compound	space group	system	method	remark	result
Ti$_3$TaCo$_4$Ga$_4$	Pmm2, No. 25	-	MACE-MPA-0 (machine-learned potential)	without LO-TO splitting	highest-frequency Γ mode without LO–TO splitting 263 1/cm
Mg2SnSe4	I-42m	-	SG4	-	Debye temperature (elastic) 173.6 K
Zr$_2$Ta$_3$Cr	R-3m, No. 166	+2.4% axial strain in the [1-100] direction	LAK	-	density of states within about 0.2 eV of the Fermi energy 1.345 states/eV per atom; strain energy 4.987 meV atom⁻¹; longitudinal stress in uniaxial tension (+) or compression (−) 3.713 GPa
ThSnS3	P21/m	-	MS1	-	m$_e$* 0.97 m₀